Simulation summary

MoP [P-6m2], +1.6% uniaxial strain along [1-100] by HSE06 -> lowest optical phonon at the zone centre (negative if imaginary) 413.4 cm⁻¹
Ta4Mo [R-3m], +2.25% uniaxial strain along [11-20], other dimensions held by HISS -> density of states within about 0.2 eV of the Fermi level 0.800 states/eV per atom, energy relative to the unstrained cell 8.858 meV/atom, uniaxial stress, positive in tension 7.282 GPa
rhombohedral ordered PbGe₀.₇₅Sn₀.₂₅ [R3m] by r²SCAN+SOC -> density of states within about 0.2 eV of the Fermi level 0.160 states/eV per atom
orthorhombic Al₂In₂NSb₃ [Pmm2] by PBEsol -> density of states within about 0.2 eV of the Fermi level 0.167 states/eV per atom, shear modulus (Hill average) 19.31 GPa, Young's modulus (Hill average) 52.42 GPa, Poisson's ratio (Hill average) 0.358, Vickers hardness (empirical estimate) 2.915 GPa, longitudinal speed of sound in a polycrystal 4.015 km/s
Al5AsSb4 [Cm] by HISS+SOC -> theoretical smallest direct gap 2.143 eV, hole mass (harmonic mean over directions) 0.221 m_e
monoclinic Zn₂Mg₂La [C2/m] by WC -> theoretical band gap 0.00 eV
cubic ordered Hf₀.₇₅Ti₀.₂₅Zn [Im3̄m] by PBEsol -> bulk modulus 127 GPa
tetragonal GaInLi₂O₄ [I4̄], at 12 gigapascals by HSE06 -> theoretical smallest direct gap 4.126 eV
tetragonal Zr₂HfSiO₈ [I4̄2m], at 20 gigapascals by PBEsol -> lowest optical phonon at the zone centre (negative if imaginary) 138.8 cm⁻¹, mean electronic relative permittivity 4.922, long-wavelength refractive index (mean over directions) 2.219, birefringence (extraordinary less ordinary index) -0.068
monoclinic GaAcLi₂Se₃S [Cm] by HSE06 -> theoretical smallest direct gap 2.887 eV, hole mass (harmonic mean over directions) 0.632 m_e
alpha-SnS by LDA (remark: without LO-TO splitting) -> highest zone-center phonon 278 cm⁻¹
hexagonal CuLuO₂ [P6₃/mmc], (101̄0) in-plane biaxial strain of -0.5% by MS0 -> volume 14.5 Å³ per atom
tetragonal Al₃SbAs₂ [I4̄m2] by GW (G0W0 from HSE06) -> theoretical smallest direct gap 2.253 eV
monoclinic WMoSc₂Mg₂O₈ [C2/m] by HSE06 (remark: not the ground state) -> volume 11.7 Å³ per atom
monoclinic NaTlTeBr₄Cl₂ [C2] by PET-OMAD-S+D3(BJ) (machine-learned potential) (remark: doubtful: it relaxed to a cell whose proportions differ from the given one's by over 8%) -> formation energy -0.97 eV per atom
rutile-type RuO₂, (110) in-plane biaxial strain of -1.5% by PBEsol -> lowest optical phonon at the zone centre (negative if imaginary) 159.0 cm⁻¹
tetragonal Co₂YB₂ [I4/mmm] by r2SCAN -> resistivity from phonons at 300 K (in the basal plane) 14.82 μΩ cm, resistivity from phonons at 300 K (along c) 9.576 μΩ cm, electron-phonon coupling constant λ 0.230, electrons' mean free path at 300 K 12.27 nm
orthorhombic CdRb₂FCl₃ [Immm] by r2SCAN -> volume 27.6 Å³ per atom
monoclinic Ga₃Cd₃Sb₃Se₂S [Cm] by PBEsol (remark: doubtful: it relaxed to a cell whose proportions differ from the given one's by over 8%) -> bulk modulus 53 GPa
hexagonal ordered Si₀.₅Ge₀.₅ [P6̄m2] by r2SCAN -> theoretical band gap 0.55 eV; vs measured: Si0.5Ge0.5 (alloy, amorphous): optical gap = 1.43 eV (film, hydrogenated a-Si,Ge:H, about 50 at.% Ge, magnetron sputtered, Tauc plot)
monoclinic Na₂SiN₂ [C2/m], in the Na₂CN₂ lattice by HISS+SOC -> theoretical smallest direct gap 3.337 eV
triclinic HfPbSe₃ [P1̄] by r²SCAN50 -> volume 29.0 Å³ per atom
AlB2-type TiB2 [P6/mmm], -2.25% uniaxial strain along [11-20], other dimensions held by CHGNet 0.3.0 (machine-learned potential) -> lowest optical phonon at the zone centre (negative if imaginary) 228.5 cm⁻¹
trigonal TiAgNaF₆ [P312] by r²SCAN+D3(BJ)-ATM -> lowest optical phonon at the zone centre (negative if imaginary) -46.79 cm⁻¹, mean electronic relative permittivity 2.362, long-wavelength refractive index (mean over directions) 1.537, birefringence (extraordinary less ordinary index) -0.095